Relaxed structures from a DFT study of these cases:
- an O vacancy with added S near the interface of amorphous La2O3 on amorphous SiO2
- an O vacancy near the interface of amorphous La2O3 on amorphous SiO2

They can include metastable forms and reference structures, such as a clean host or a free molecule. Learned potentials proposed many of the starting structures, and made any amorphous part.

A periodic cell (La36O123SSi35, charge -2), relaxed in r2SCAN:
195
Lattice="11 0 0 0 11 0 0 0 26.0342" pbc="T T T"
La 4.873 10.43 0.098
Si 1.253 3.911 0.178
O 5.653 8.062 0.21
O 0.886 8.212 0.323
La 1.287 0.854 0.47
O 7.354 10.853 0.528
O 9.921 0.443 0.79
La 8.586 2.972 0.787
O 2.648 3.433 0.919
La 10.209 6.505 0.91
O 0.02 3.288 1.026
O 2.969 10.424 1.053
La 2.733 6.935 1.343
O 5.973 3.243 1.617
O 8.699 4.99 2.06
La 7.25 9.007 2.423
O 5.343 10.529 2.422
O 0.711 5.961 2.618
O 9.532 8.366 2.572
O 1.226 0.88 2.816
O 8.588 2.029 2.84
O 4.175 5.814 2.783
La 6.517 5.289 2.976
La 10.072 0.033 3.289
O 2.57 8.211 3.28
La 2.998 3.852 3.444
La 3.064 10.532 3.46
La 6.341 1.5 3.599
La 10.11 3.929 3.836
O 6.445 7.519 3.953
O 3.795 1.898 4.277
La 0.275 7.562 4.262
O 7.93 10.322 4.283
O 6.712 3.803 4.548
O 1.246 3.719 4.926
La 4.073 7.341 4.925
O 10.255 1.74 4.978
O 0.551 9.93 4.952
O 9.721 5.773 5.149
O 3.864 5.009 5.428
La 1.377 1.494 5.696
O 3.474 9.859 5.798
O 6.281 1.278 5.884
O 1.851 7.254 6.035
La 7.655 8.415 5.956
La 8.563 0.986 6.441
La 5.395 3.512 6.469
O 5.572 7.95 6.802
La 1.992 5.038 7.043
La 1.603 9.394 7.104
La 9.068 5.446 7.391
O 9.278 7.822 7.494
O 7.628 10.139 7.531
O 1.782 2.617 7.615
O 8.858 2.965 7.639
La 5.147 10.532 7.555
O 10.64 0.232 7.681
O 6.755 5.028 7.86
O 3.939 4.552 8.264
O 0.026 4.836 8.37
O 5.439 1.916 8.484
O 2.995 10.87 8.49
La 5.182 6.627 8.78
La 10.766 2.326 9.008
La 9.378 9.541 9.144
La 3.368 2.445 9.383
La 7.259 3.133 9.396
S 2.383 7.226 9.447
O 5.19 9.133 9.594
O 8.821 1.516 10.137
O 8.834 4.829 10.341
La 0.153 5.68 10.531
O 1.164 3.389 10.631
O 10.237 7.864 10.612
La 2.796 9.882 10.645
O 5.896 6.525 11.091
O 2.9 1.084 11.251
O 8.465 9.903 11.388
La 6.285 8.898 11.531
O 4.029 3.888 11.593
O 6.576 2.921 11.704
La 8.328 1.106 12.272
La 7.868 5.376 12.29
O 5.868 0.08 12.464
Si 5.272 3.404 12.52
La 1.952 2.625 12.579
La 4.065 6.229 12.626
La 10.074 8.699 12.686
O 1.534 9.513 12.838
O 10.901 1.54 12.934
O 10.303 6.163 12.944
O 1.734 5.173 13.096
O 8.791 3.404 13.368
O 5.699 4.708 13.386
O 7.958 7.683 13.373
O 4.628 2.233 13.493
Si 4.995 0.646 13.668
Si 0.434 5.612 13.95
O 5.461 7.709 13.903
O 3.569 10.932 13.999
O 9.551 10.665 14.076
Si 2.162 10.123 14.182
Si 10.646 0.801 14.349
Si 6.902 7.782 14.598
Si 9.466 3.457 14.81
O 1.101 0.187 14.886
O 10.814 4.401 14.853
O 6.009 0.603 14.96
O 0.875 6.832 14.99
O 2.522 8.88 15.197
O 9.986 1.987 15.331
O 3.453 6.308 15.421
O 7.11 9.18 15.422
O 7.287 6.596 15.683
Si 2.208 7.393 15.701
O 8.302 4.116 15.792
Si 6.586 10.563 16.035
O 5.611 4.719 16.281
Si 7.204 5.152 16.388
Si 4.192 5.406 16.602
O 7.782 0.279 16.871
O 3.072 4.298 17.016
O 5.339 10.274 17.035
O 2.077 7.474 17.321
O 0.94 2.845 17.791
O 4.418 6.436 17.845
O 7.57 5.208 17.994
Si 8.245 1.155 18.128
O 9.854 1.327 18.209
O 7.538 2.611 18.187
Si 2.353 3.498 18.217
Si 3.28 7.453 18.409
Si 5.139 9.893 18.572
O 3.385 2.337 18.661
O 3.893 8.898 18.703
Si 10.712 2.558 18.814
O 9.725 3.847 18.939
Si 8.1 3.968 18.889
O 6.522 9.204 19.112
O 4.794 0.222 19.438
O 7.807 0.445 19.51
O 1.923 4.464 19.457
O 2.719 6.912 19.798
Si 3.707 1.32 19.875
Si 7.587 9.965 20.071
O 9.04 9.263 20.239
O 2.357 0.565 20.347
O 0.299 2.204 20.293
O 7.555 4.071 20.41
Si 2.439 5.527 20.553
O 4.3 2.225 21.081
O 3.81 4.894 21.123
Si 1.038 1.05 21.17
O 0.292 8.233 21.208
O 10.992 10.836 21.278
Si 10.218 9.429 21.362
O 6.821 10.103 21.471
O 1.409 5.929 21.747
Si 4.321 3.6 21.929
Si 7.387 3.835 21.993
O 2.813 8.083 22.22
Si 1.285 7.487 22.255
O 5.818 3.897 22.404
O 7.939 2.378 22.476
O 1.569 1.617 22.587
O 8.106 5.024 22.794
O 9.464 9.364 22.775
Si 6.237 10.105 22.937
O 4.676 9.716 23.071
O 3.394 3.434 23.246
Si 3.827 8.371 23.431
O 6.297 0.58 23.585
O 4.912 7.223 23.732
Si 2.386 2.263 23.84
O 0.767 7.762 23.752
O 7.095 9.065 23.823
Si 7.492 1.665 23.878
Si 8.673 8.698 23.988
O 8.889 7.123 24.078
Si 8.242 5.639 24.29
O 8.746 0.847 24.522
O 0.938 10.337 24.693
O 3.334 1.4 24.819
O 1.27 2.99 24.784
O 2.997 8.632 24.807
O 6.921 2.718 24.922
Si 1.295 8.825 24.942
O 6.778 5.881 24.986
Si 5.45 6.806 25.242
O 9.173 4.849 25.282
O 9.149 9.315 25.398
La 4.797 3.505 25.799
O 4.374 5.778 25.843
O 1.216 5.474 25.944
Si 8.796 10.854 25.859

A periodic cell (La36O123SSi35, charge +4, net moment 2 μB), relaxed in r2SCAN:
195
Lattice="11 0 0 0 11 0 0 0 26.0342" pbc="T T T"
O 1.31 5.382 0.18
O 5.639 8.035 0.167
O 1.004 8.164 0.248
Si 1.388 3.771 0.291
La 1.413 0.648 0.458
O 7.441 10.843 0.517
La 8.781 2.945 0.666
La 10.232 6.628 0.671
O 10.009 0.391 0.79
O 2.818 3.285 0.93
O 3.117 10.165 1.024
O 0.194 3.135 1.194
La 2.979 7.216 1.28
O 5.925 3.369 1.773
O 8.924 4.994 2.016
La 7.285 8.936 2.257
O 5.477 10.519 2.305
O 0.996 5.951 2.389
O 9.595 8.247 2.421
O 8.75 2.07 2.837
O 4.431 6.002 2.867
O 1.387 0.514 2.958
La 6.826 5.32 3.017
La 3.38 3.959 3.213
La 6.513 1.401 3.34
La 10.112 10.982 3.254
O 2.684 8.244 3.398
La 3.375 10.469 3.378
La 10.404 3.811 3.597
O 6.668 7.545 4.038
O 7.931 10.378 4.018
La 0.361 7.584 4.106
O 4.08 2.025 4.259
O 1.536 3.732 4.598
O 10.59 1.681 4.963
O 7.273 4.302 4.971
La 4.245 7.224 4.998
O 10.433 5.64 5.194
O 10.522 9.341 5.328
La 1.843 1.603 5.497
O 3.918 5.009 5.55
O 6.604 1.448 5.646
La 7.899 8.563 5.839
O 2.94 10.477 5.928
O 1.927 7.357 6.063
La 8.765 1.012 6.274
La 5.49 3.336 6.255
La 1.605 5.116 6.585
O 5.606 8.226 6.822
La 8.802 5.078 6.856
La 1.4 9.383 7.172
O 7.728 10.284 7.392
O 2.004 2.814 7.57
O 8.876 2.824 7.713
O 8.334 7.205 7.784
La 5.218 10.348 7.827
O 6.529 4.682 7.956
O 10.785 0.097 8.121
O 10.82 4.898 8.173
O 5.294 1.909 8.446
O 3.415 5.512 8.821
La 6.242 6.88 8.837
O 3.065 9.79 8.909
La 10.928 2.38 8.997
La 3.476 2.887 9.346
La 7.293 3.021 9.44
La 9.026 9.995 9.403
S 2.663 6.656 9.631
O 6.34 9.196 9.602
O 8.964 1.381 10.227
La 10.608 5.924 10.197
O 8.383 5.129 10.388
O 2.001 1.53 10.537
O 10.881 8.811 10.627
O 0.463 3.89 10.78
La 2.029 10.249 10.853
O 5.856 6.754 11.316
O 3.914 3.824 11.566
O 6.385 2.587 11.679
O 8.351 9.978 11.675
La 6.212 9.056 11.87
O 4.419 10.637 12.268
La 8.439 1.241 12.458
La 1.588 2.973 12.472
Si 5.135 3.218 12.488
La 7.724 5.467 12.524
La 4.079 6.182 12.805
O 10.292 6.328 12.799
La 10.059 8.835 12.904
O 0.051 1.368 13.125
O 1.766 5.348 13.06
O 1.445 9.607 13.143
O 8.788 3.442 13.333
O 5.623 4.518 13.327
O 4.372 2.087 13.392
O 7.901 7.769 13.432
Si 4.495 0.473 13.649
Si 0.406 5.754 13.839
O 5.431 7.734 14.025
O 9.385 10.769 14.171
O 5.935 0.213 14.435
O 3.207 0.151 14.554
Si 10.577 0.778 14.583
O 10.834 4.431 14.616
Si 1.966 10.112 14.594
Si 6.886 7.822 14.726
Si 9.463 3.541 14.8
O 0.785 6.893 14.964
O 0.765 10.95 15.334
O 9.946 2.09 15.355
O 3.372 6.215 15.398
O 2.502 8.8 15.386
O 7.144 9.184 15.551
O 8.319 4.216 15.738
O 7.3 6.587 15.683
Si 2.135 7.288 15.789
Si 6.517 10.628 15.886
O 5.616 4.708 16.2
Si 7.182 5.164 16.433
O 7.65 0.579 16.549
Si 4.175 5.33 16.595
O 5.302 10.465 16.933
O 3.096 4.195 16.989
O 2.013 7.243 17.394
O 0.891 2.871 17.769
O 4.443 6.391 17.783
Si 8.162 1.227 17.953
O 7.548 5.236 18.012
O 9.773 1.374 18.087
O 7.467 2.676 18.14
Si 2.324 3.468 18.218
Si 3.307 7.393 18.388
O 3.848 8.893 18.432
Si 5.085 9.916 18.444
O 3.313 2.3 18.72
Si 10.658 2.55 18.782
Si 8.059 3.98 18.909
O 9.675 3.84 18.964
O 6.442 9.171 18.994
O 7.71 0.373 19.235
O 4.718 0.16 19.408
O 1.94 4.512 19.402
O 2.92 6.897 19.847
Si 3.659 1.261 19.903
Si 7.55 9.935 19.912
O 9.019 9.275 20.137
O 0.262 2.16 20.245
O 2.32 0.515 20.415
O 7.474 4.057 20.416
Si 2.497 5.505 20.535
O 4.301 2.126 21.127
O 0.314 8.249 21.118
Si 0.983 1.037 21.172
O 3.798 4.789 21.166
Si 10.194 9.409 21.265
O 10.919 10.841 21.308
O 6.853 10.132 21.361
O 1.442 5.94 21.698
Si 4.321 3.504 21.959
Si 7.363 3.824 21.993
Si 1.306 7.499 22.152
O 2.829 8.12 22.158
O 7.994 2.405 22.505
O 5.811 3.807 22.491
O 1.497 1.631 22.609
O 9.465 9.231 22.693
O 8.065 5.044 22.78
Si 6.301 10.094 22.831
O 4.742 9.704 23.042
O 3.433 3.342 23.326
Si 3.884 8.347 23.33
O 6.382 0.541 23.568
O 4.954 7.184 23.672
O 0.798 7.733 23.684
Si 2.375 2.191 23.849
O 7.12 9.049 23.769
Si 7.561 1.639 23.866
Si 8.688 8.662 23.941
O 8.879 7.091 24.212
Si 8.228 5.595 24.276
O 8.842 0.863 24.529
O 3.062 8.605 24.729
O 0.984 10.299 24.687
O 3.302 1.266 24.826
Si 1.369 8.778 24.835
O 1.312 2.939 24.879
O 6.992 2.631 24.996
O 6.765 5.787 25.024
O 9.202 4.8 25.247
Si 5.455 6.773 25.183
O 9.203 9.296 25.348
La 4.914 3.542 25.695
O 4.35 5.78 25.823
Si 8.882 10.831 25.824
La 4.95 10.419 25.895

A periodic cell (La36O123SSi35, charge +2), relaxed in r2SCAN:
195
Lattice="11 0 0 0 11 0 0 0 26.0342" pbc="T T T"
Si 1.313 3.903 0.141
O 5.726 8.09 0.201
O 0.956 8.211 0.305
La 1.347 0.829 0.44
O 7.413 10.908 0.548
La 8.661 2.99 0.737
O 9.969 0.489 0.804
La 10.297 6.495 0.758
O 2.728 3.433 0.857
O 3.057 10.422 1.005
O 0.094 3.337 1.067
La 2.788 6.985 1.299
O 6.009 3.315 1.679
O 8.773 5.075 2.069
La 7.293 8.978 2.28
O 5.43 10.541 2.36
O 0.818 6.025 2.521
O 9.562 8.471 2.572
O 1.342 0.832 2.921
O 8.637 2.134 2.884
O 4.266 5.859 2.872
La 6.654 5.293 3.028
La 10.09 0.056 3.277
La 3.096 3.883 3.252
O 2.635 8.265 3.313
La 3.243 10.536 3.349
La 6.405 1.42 3.408
La 10.207 3.955 3.743
O 6.494 7.55 3.963
La 0.311 7.649 4.117
O 4.075 2.085 4.16
O 7.894 10.424 4.185
O 1.346 3.725 4.732
La 4.065 7.228 4.904
O 10.362 1.804 5.036
O 7.207 4.32 5
O 0.212 9.875 5.099
O 10.261 5.758 5.333
La 1.569 1.547 5.527
O 3.78 5.006 5.564
O 6.316 1.353 5.796
O 3.148 10.525 5.826
La 7.5 8.548 5.886
O 1.871 7.387 6.055
La 8.566 1.01 6.304
La 5.407 3.466 6.292
La 1.537 5.138 6.68
O 5.366 8.293 6.716
La 8.707 5.254 7.083
La 1.465 9.486 7.079
O 7.512 10.286 7.476
La 5.018 10.729 7.484
O 1.768 2.746 7.558
O 8.69 2.899 7.679
O 8.099 7.457 7.879
O 10.538 0.012 7.975
O 6.431 4.851 7.998
O 10.745 4.888 8.234
O 5.149 2.09 8.403
O 2.903 10.576 8.599
O 3.427 5.488 8.754
La 5.595 6.958 8.771
La 10.686 2.336 8.91
La 9.064 9.625 9.173
La 3.216 2.9 9.407
La 7.144 3.069 9.446
S 2.66 6.714 9.661
O 5.305 9.24 9.786
O 8.851 1.436 10.143
La 10.883 5.713 10.375
O 8.634 4.797 10.465
O 10.503 8.121 10.491
O 0.957 3.497 10.59
La 3.122 10.116 10.735
O 2.711 1.299 11.015
O 5.934 6.619 11.209
O 8.429 9.858 11.439
O 4.027 3.849 11.604
O 6.479 2.62 11.744
La 6.37 8.891 11.814
La 8.45 1.162 12.309
O 4.945 10.701 12.371
Si 5.225 3.242 12.538
La 7.834 5.348 12.463
La 1.793 2.683 12.574
La 4.098 6.103 12.686
La 10.173 8.704 12.689
O 1.647 9.531 12.843
O 10.349 6.164 12.867
O 10.957 1.321 13.005
O 1.784 5.126 13.098
O 8.83 3.332 13.351
O 5.7 4.549 13.374
O 8.038 7.712 13.42
O 4.491 2.126 13.49
Si 4.707 0.52 13.728
Si 0.456 5.58 13.903
O 5.542 7.671 13.919
O 9.377 10.622 14.04
Si 2.062 10.026 14.324
O 3.291 0.094 14.38
Si 10.553 0.645 14.439
O 6.05 0.344 14.651
O 10.843 4.318 14.743
Si 6.976 7.747 14.672
Si 9.488 3.393 14.817
O 0.873 6.768 14.965
O 0.823 10.816 15.062
O 2.577 8.728 15.165
O 9.976 1.917 15.329
O 3.474 6.19 15.377
O 7.153 9.105 15.538
O 7.359 6.491 15.63
Si 2.226 7.26 15.709
O 8.331 4.058 15.766
Si 6.615 10.558 15.973
O 5.655 4.651 16.246
Si 7.236 5.081 16.407
Si 4.229 5.32 16.597
O 7.782 0.406 16.708
O 3.116 4.219 17.004
O 5.365 10.404 16.982
O 2.098 7.33 17.315
O 0.945 2.848 17.78
O 4.476 6.389 17.791
O 7.611 5.189 17.987
Si 8.248 1.166 18.058
O 9.856 1.333 18.159
O 7.538 2.617 18.188
Si 2.365 3.473 18.229
Si 3.34 7.405 18.372
O 3.908 8.888 18.514
Si 5.147 9.903 18.498
O 3.376 2.312 18.71
Si 10.723 2.54 18.809
Si 8.117 3.955 18.913
O 9.735 3.825 18.97
O 6.514 9.171 19.032
O 4.79 0.178 19.428
O 7.799 0.378 19.385
O 1.951 4.497 19.423
O 2.863 6.908 19.806
Si 3.716 1.275 19.9
Si 7.593 9.915 19.995
O 9.048 9.232 20.214
O 0.33 2.171 20.272
O 2.374 0.508 20.377
O 7.538 4.084 20.416
Si 2.502 5.522 20.537
O 4.33 2.16 21.119
O 3.843 4.833 21.117
Si 1.048 1.018 21.164
O 0.331 8.23 21.18
Si 10.231 9.405 21.329
O 10.978 10.826 21.284
O 6.836 10.074 21.408
O 1.478 5.943 21.73
Si 4.348 3.552 21.935
Si 7.399 3.857 21.998
Si 1.333 7.497 22.22
O 2.858 8.111 22.206
O 8.004 2.424 22.495
O 5.837 3.858 22.454
O 1.58 1.593 22.587
O 8.098 5.072 22.791
O 9.502 9.304 22.762
Si 6.3 10.096 22.887
O 4.739 9.723 23.104
O 3.427 3.408 23.274
Si 3.879 8.369 23.408
O 6.383 0.568 23.556
O 4.953 7.214 23.741
O 0.818 7.773 23.732
Si 2.411 2.228 23.823
O 7.14 9.062 23.807
Si 7.555 1.67 23.863
Si 8.713 8.698 23.995
O 8.922 7.123 24.203
Si 8.255 5.635 24.292
O 8.82 0.883 24.531
O 0.978 10.345 24.719
O 3.362 1.361 24.815
O 1.288 2.931 24.799
O 3.052 8.643 24.796
Si 1.351 8.826 24.908
O 6.967 2.681 24.956
O 6.795 5.84 25.021
Si 5.497 6.822 25.246
O 9.197 4.813 25.264
O 9.183 9.345 25.405
La 4.884 3.558 25.717
O 1.288 5.465 25.885
O 4.418 5.816 25.895
Si 8.853 10.888 25.854
La 4.912 10.46 25.957

A periodic cell (La36O123SSi35, charge -1, net moment 1 μB), relaxed in r2SCAN:
195
Lattice="11 0 0 0 11 0 0 0 26.0342" pbc="T T T"
La 4.9 10.469 0.048
Si 1.277 3.912 0.182
O 5.657 8.099 0.201
O 0.891 8.221 0.297
La 1.31 0.848 0.473
O 7.379 10.864 0.516
O 9.94 0.449 0.808
La 8.615 2.981 0.781
O 2.679 3.438 0.916
La 10.231 6.512 0.881
O 0.048 3.298 1.049
O 3.007 10.42 1.04
La 2.746 6.993 1.321
O 5.98 3.284 1.619
O 8.732 5.004 2.06
La 7.268 9.057 2.415
O 5.377 10.603 2.414
O 0.74 5.992 2.602
O 9.538 8.408 2.569
O 4.192 5.884 2.795
O 1.272 0.861 2.851
O 8.617 2.069 2.873
La 6.542 5.336 2.943
La 10.097 0.049 3.312
O 2.574 8.262 3.281
La 3.038 3.921 3.411
La 3.148 10.551 3.428
La 6.375 1.565 3.587
La 10.147 3.958 3.824
O 6.448 7.559 3.956
La 0.283 7.599 4.239
O 3.786 1.967 4.335
O 7.942 10.358 4.297
O 6.669 3.866 4.541
O 1.285 3.762 4.89
La 4.071 7.353 4.914
O 10.317 1.76 5.029
O 0.455 9.926 5.036
O 9.735 5.811 5.154
O 3.853 5.059 5.437
La 1.506 1.538 5.604
O 3.444 9.986 5.822
O 6.332 1.331 5.894
O 1.849 7.288 6.025
La 7.625 8.408 5.951
La 8.579 0.97 6.415
La 5.362 3.528 6.462
O 5.539 7.984 6.811
La 1.967 5.081 7.015
La 1.612 9.414 7.138
La 9.021 5.406 7.365
O 7.59 10.168 7.513
O 1.778 2.603 7.597
La 5.146 10.567 7.559
O 8.846 2.925 7.665
O 9.03 7.735 7.656
O 6.713 4.984 7.881
O 10.638 0.045 7.963
O 3.887 4.601 8.283
O 0.007 4.859 8.35
O 5.393 1.929 8.498
O 3.003 10.805 8.595
La 5.178 6.639 8.797
La 10.767 2.355 8.997
La 9.238 9.563 9.168
La 3.337 2.512 9.399
La 7.248 3.109 9.41
S 2.369 7.347 9.417
O 5.279 9.143 9.656
O 8.86 1.503 10.179
O 8.824 4.836 10.352
La 0.137 5.748 10.494
O 1.073 3.452 10.648
O 10.317 8.004 10.645
La 3.144 9.94 10.745
O 5.974 6.466 11.097
O 2.723 1.141 11.223
O 8.414 9.901 11.471
O 4.022 3.838 11.588
O 6.547 2.788 11.712
La 6.331 8.783 11.664
La 8.368 1.122 12.306
La 7.871 5.333 12.323
O 5.236 10.82 12.266
Si 5.256 3.331 12.519
La 1.869 2.654 12.595
La 4.071 6.194 12.659
La 10.097 8.703 12.746
O 10.298 6.156 12.922
O 1.534 9.533 12.87
O 10.889 1.417 12.985
O 1.736 5.191 13.071
O 8.796 3.36 13.382
O 5.715 4.63 13.372
O 7.995 7.659 13.412
O 4.6 2.163 13.485
Si 4.822 0.547 13.621
Si 0.429 5.599 13.927
O 5.512 7.672 13.95
O 9.427 10.652 14.12
O 3.406 0.019 14.206
Si 2.073 10.082 14.273
Si 10.576 0.729 14.422
O 6.093 0.388 14.664
Si 6.95 7.74 14.656
Si 9.474 3.426 14.826
O 10.834 4.353 14.801
O 0.942 0.024 15.024
O 0.849 6.795 14.993
O 2.513 8.81 15.213
O 9.979 1.965 15.364
O 3.446 6.252 15.395
O 7.165 9.108 15.522
O 7.343 6.537 15.694
Si 2.195 7.323 15.71
O 8.326 4.081 15.813
Si 6.631 10.558 15.948
O 5.63 4.68 16.256
Si 7.218 5.107 16.409
Si 4.208 5.364 16.58
O 7.787 0.38 16.743
O 3.094 4.256 16.994
O 5.369 10.405 16.96
O 2.073 7.371 17.328
O 0.924 2.877 17.785
O 4.452 6.412 17.801
O 7.565 5.195 18.009
Si 8.24 1.167 18.07
O 9.848 1.339 18.193
O 7.526 2.615 18.192
Si 2.346 3.511 18.214
Si 3.321 7.435 18.369
O 3.898 8.915 18.518
Si 5.139 9.927 18.475
O 3.351 2.344 18.695
Si 10.707 2.563 18.814
Si 8.09 3.961 18.913
O 9.713 3.842 18.97
O 6.499 9.198 19.031
O 4.771 0.21 19.395
O 7.785 0.405 19.415
O 1.935 4.534 19.411
O 2.85 6.942 19.809
Si 3.699 1.303 19.879
Si 7.567 9.937 20.009
O 9.026 9.249 20.206
O 0.324 2.207 20.279
O 2.359 0.539 20.367
O 7.528 4.073 20.424
Si 2.489 5.553 20.532
O 4.318 2.186 21.092
O 3.827 4.855 21.103
Si 1.034 1.044 21.167
O 0.307 8.252 21.17
Si 10.21 9.429 21.323
O 10.964 10.848 21.252
O 6.801 10.077 21.413
O 1.455 5.968 21.717
Si 4.326 3.57 21.927
Si 7.383 3.847 22.009
Si 1.307 7.521 22.222
O 2.829 8.134 22.205
O 5.815 3.87 22.436
O 7.977 2.408 22.491
O 1.555 1.605 22.593
O 9.473 9.349 22.745
O 8.084 5.055 22.798
Si 6.266 10.1 22.901
O 4.703 9.736 23.089
O 3.386 3.423 23.24
Si 3.841 8.392 23.423
O 6.356 0.574 23.55
O 4.914 7.232 23.73
O 0.779 7.79 23.72
Si 2.385 2.251 23.837
O 7.118 9.056 23.791
Si 7.527 1.671 23.878
Si 8.695 8.701 23.974
O 8.918 7.127 24.108
Si 8.246 5.652 24.296
O 8.79 0.875 24.531
O 0.948 10.359 24.697
O 3.344 1.393 24.816
O 1.28 2.977 24.8
O 3.004 8.649 24.797
O 6.931 2.698 24.939
Si 1.303 8.841 24.917
O 6.788 5.903 25.005
Si 5.458 6.833 25.242
O 9.172 4.841 25.28
O 9.173 9.334 25.377
La 4.817 3.532 25.769
O 1.238 5.475 25.942
O 4.389 5.805 25.86
Si 8.827 10.866 25.855

A periodic cell (La36O123SSi35, charge +4), relaxed in r2SCAN:
195
Lattice="11 0 0 0 11 0 0 0 26.0342" pbc="T T T"
O 4.798 5.846 0.32
O 0.974 8.165 0.317
O 5.887 8.195 0.251
La 1.464 0.827 0.371
O 7.543 10.959 0.551
La 8.814 2.983 0.66
O 2.873 3.307 0.723
La 10.526 6.277 0.713
O 10.092 0.518 0.765
O 0.261 3.527 0.948
O 3.123 10.357 1.002
La 2.908 7.245 1.337
O 6.18 3.286 1.477
O 8.844 5.05 2.108
La 7.423 9.099 2.296
O 5.511 10.727 2.347
O 1.074 6.142 2.494
La 6.428 5.366 2.629
O 9.669 8.641 2.729
O 8.794 2.157 2.831
O 1.51 1.056 2.946
La 2.461 4.067 3.054
O 4.107 5.697 3.246
La 10.249 0.115 3.271
La 6.634 1.582 3.319
O 2.791 8.407 3.338
La 3.327 10.638 3.325
O 6.503 7.593 3.869
La 9.573 4.07 4.119
La 0.297 7.651 4.184
O 8.043 10.52 4.229
O 7.058 4.008 4.408
O 3.601 2.813 4.696
O 10.371 1.858 5.015
O 0.987 4.225 4.952
La 4.198 7.38 4.978
O 0.282 9.883 5.119
O 9.471 6.476 5.489
La 1.61 1.858 5.55
O 6.356 1.391 5.692
La 7.82 8.412 5.759
O 3.254 10.667 5.762
La 5.445 3.592 6.11
O 1.931 7.491 6.057
La 8.69 1 6.335
O 5.599 8.393 6.642
O 4.264 5.642 6.725
La 1.915 5.272 6.884
La 1.576 9.647 7.025
La 5.191 10.838 7.166
O 7.649 10.336 7.491
O 1.865 2.878 7.691
O 9.149 2.967 7.728
La 9.156 5.548 7.67
O 6.822 4.792 7.86
O 10.722 0.018 8.03
O 8.071 7.566 8.12
O 5.383 2.126 8.24
La 5.798 6.751 8.423
O 0.338 5.829 8.453
O 3.151 10.937 8.642
La 10.883 2.158 9.164
La 7.338 2.985 9.275
La 9.142 9.724 9.266
La 3.35 2.16 9.35
S 3.151 7.603 9.47
O 4.375 8.566 9.834
O 8.923 1.272 10.15
O 8.911 4.937 10.278
O 0.908 3.623 10.715
La 0.327 5.791 10.699
O 10.924 8.804 10.697
O 1.928 1.119 10.93
O 2.692 7.002 10.883
La 2.195 9.931 10.879
O 5.947 6.53 11.142
O 3.934 3.647 11.415
O 8.154 9.79 11.448
O 6.423 2.463 11.491
La 6.12 8.756 11.785
La 7.845 5.351 12.249
La 8.362 1.125 12.338
Si 5.185 3.099 12.315
O 4.512 10.459 12.306
La 1.741 2.676 12.621
La 4.075 5.975 12.746
La 10.006 8.774 12.84
O 10.284 6.264 12.921
O 10.882 1.392 13.107
O 1.665 5.168 13.1
O 1.358 9.599 13.126
O 5.7 4.383 13.158
O 4.439 1.974 13.259
O 8.738 3.346 13.268
O 7.868 7.63 13.317
Si 4.525 0.379 13.632
O 5.423 7.657 13.883
Si 0.366 5.632 13.97
O 9.31 10.675 14.087
O 3.139 0.173 14.447
O 5.919 0.193 14.49
Si 10.453 0.732 14.539
Si 6.875 7.712 14.624
Si 1.895 10.124 14.555
O 10.711 4.355 14.731
Si 9.343 3.442 14.765
O 0.799 6.802 15.029
O 0.696 10.974 15.282
O 9.78 1.988 15.354
O 3.39 6.266 15.388
O 2.438 8.829 15.365
O 7.152 9.096 15.408
O 7.243 6.521 15.642
O 8.171 4.093 15.673
Si 2.138 7.309 15.796
Si 6.528 10.508 15.874
O 5.532 4.678 16.164
Si 7.11 5.09 16.381
O 7.643 0.409 16.628
Si 4.129 5.349 16.594
O 5.293 10.255 16.876
O 3.004 4.252 16.954
O 2.029 7.292 17.399
O 0.91 2.821 17.735
O 4.419 6.373 17.811
Si 8.182 1.123 17.993
O 7.507 5.139 17.953
O 9.795 1.301 18.057
O 7.469 2.567 18.169
Si 2.315 3.467 18.196
Si 3.297 7.388 18.428
Si 5.135 9.851 18.438
O 3.387 2.343 18.631
O 3.875 8.867 18.553
Si 10.669 2.493 18.734
O 9.681 3.782 18.887
Si 8.062 3.913 18.867
O 6.506 9.125 18.971
O 4.823 0.19 19.289
O 7.811 0.297 19.321
O 1.921 4.466 19.42
Si 3.749 1.275 19.788
O 2.843 6.879 19.862
Si 7.594 9.843 19.952
O 0.286 2.113 20.193
O 9.05 9.158 20.209
O 2.403 0.512 20.254
O 7.536 4.066 20.389
Si 2.494 5.466 20.546
Si 1.066 0.974 21.049
O 4.394 2.126 21.023
O 3.861 4.786 21.077
O 0.379 8.168 21.192
O 0.033 10.754 21.173
Si 10.272 9.348 21.285
O 6.816 9.996 21.364
O 1.498 5.87 21.772
Si 4.402 3.501 21.859
Si 7.433 3.826 21.968
Si 1.374 7.433 22.24
O 2.924 7.998 22.287
O 8.039 2.383 22.439
O 5.87 3.824 22.44
O 1.617 1.531 22.482
O 9.585 9.319 22.746
O 8.125 5.042 22.777
Si 6.372 9.981 22.874
O 3.5 3.321 23.21
O 4.829 9.586 23.195
Si 3.919 8.265 23.507
O 6.497 0.454 23.556
Si 2.473 2.135 23.708
O 0.842 7.738 23.747
O 7.231 8.923 23.75
Si 7.634 1.614 23.81
O 4.916 7.07 23.961
Si 8.821 8.665 23.97
O 9.082 7.092 24.173
Si 8.367 5.632 24.252
O 8.929 0.89 24.498
O 3.396 1.247 24.712
O 1.371 2.889 24.684
O 1 10.311 24.739
O 7.037 2.63 24.897
O 3.066 8.606 24.863
Si 1.367 8.789 24.913
O 6.949 5.881 25.063
O 9.313 4.772 25.197
Si 5.668 6.849 25.406
O 9.24 9.344 25.385
La 4.997 3.592 25.556
O 1.627 5.469 25.794
Si 8.969 10.898 25.82
La 5.016 10.539 25.944
Si 1.514 3.894 26.005
